Simulation summary

r2SCAN shifted to the HSE06 gap gives AsIO₅ in Cc, monoclinic a refractive index at 589 nm (at 50° from a) of 1.99, a refractive index at 589 nm (along b) of 2.09 and a refractive index at 589 nm (at 24° from c) of 2.17. r²SCAN gives Ca₅N₆Si₂ in C2/m, monoclinic a mean Bader basin volume (Ca) of 12.7 Å³, a mean Bader basin volume (Si) of 3.6 Å³ and a mean Bader basin volume (N) of 18.9 Å³.